1. double perovskite LiBa2ReO6(111) slab (Fm-3m): r²SCAN+rVV10 electron affinity χ at the slab's level of theory 2.56 eV, ionization potential (same functional as the slab calculation) 4.85 eV